{"formula": "Cd4MgS3Se2", "sg": "P1, triclinic", "case": "neutral V_Cd (site 3 of 4), 30-site supercell", "xc": "r2SCAN meta-GGA", "total magnetic moment per cell [μ_B]": 2, "max. atomic spin moment ms [μ_B]": 0.420}
{"formula": "Sr2Ca6Ir", "sg": "Fm-3m", "case": "La substituting for Ca, 1 in 24", "xc": "r2SCAN+SOC", "remark": "doubtful: it includes the strain energy of another functional's geometry", "ΔE_sub [eV]": -0.3}
{"formula": "NbScSi", "sg": "P4/nmm, tetragonal", "case": "(1 0 0) facet, 9.6 Å thick film", "xc": "r2SCAN+rVV10", "WF [eV]": 3.8}
{"formula": "Cs2PSe5", "sg": "P-1, triclinic", "case": "Te_P, 1 out of 4", "xc": "DD-PBE0", "computed E_gap (HOMO-LUMO) [eV]": 1.350, "total magnetic moment per cell [μ_B]": 1, "max. atomic spin moment ms [μ_B]": 0.286}
{"formula": "AsIn2La5", "sg": "I4/mcm, tetragonal", "case": "Sn_As, 1 out of 4", "xc": "HSE06 hybrid DFT", "density of states within about 0.4 eV of the Fermi energy [states/eV per atom]": 0.750}
{"formula": "As2In4PSb", "sg": "I-42m, tetragonal", "case": "(1 0 0) facet, 15.4 Å thick film", "xc": "r2SCAN meta-GGA", "remark": "doubtful", "WF [eV]": 4.6}
{"formula": "ScRuSi", "sg": "P-62m", "case": "(10-10) surface, 17.8 Å film", "xc": "r2SCAN meta-GGA", "WF [eV]": 4.0}
{"formula": "AgSn4Sb5", "sg": "I4/mmm", "case": "(100) surface, 8.5 Å film", "xc": "DFT (PBEsol)", "remark": "doubtful: this method may have relaxed the cell to another structure than the given one", "specific surface energy [J m-2]": 0.4}